Simulation summary

Cu3Ir4Pb2 (#164) by r2SCAN → density 16.31 g/cm³, mean distance to the nearest neighbour 2.627 Å, lattice constant a 4.334 Å, lattice constant c 8.600 Å, mean distance from the Pb site to its 8 nearest neighbours 2.729 Å
Se2Zr (#12) by r2SCAN → density 5.265 g/cm³, mean distance to the nearest neighbour 2.660 Å, lattice constant a 19.87 Å, lattice constant b 3.830 Å, lattice constant c 6.197 Å, β of the conventional cell 90.88 ° [experimental value: Se2Zr (P-3m1): density 5.47 g/cm³]
ZnLa2 (C2/c) by PBEsol → density 6.901 g/cm³, mean distance to the nearest neighbour 3.153 Å, lattice constant a 9.774 Å, lattice constant b 6.541 Å, lattice constant c 6.356 Å, β of the conventional cell 125.6 °
MgInZr8Ag2 (I4/mmm) by r2SCAN → density 6.813 g/cm³, mean distance to the nearest neighbour 3.088 Å, lattice constant a 4.536 Å, lattice constant c 25.70 Å, mean distance from the Ag site to its 12 nearest neighbours 3.083 Å